Calculated properties

Q: What does PBEsol on HSE06 geometries give for a pair made of substitutional Al on the Ga site and substitutional Ca on the Ga site in wurtzite GaN (charge +1, spin 1, about C1 symmetry, nucleus: Ga with 4 N at 1.91 to 1.98 Å, 4.07 Å from the atom with the most spin)?
A: The ⁶⁹Ga quadrupole coupling constant is 14.9 MHz and the net spin within the atom's Voronoi cell is 0.000 electrons.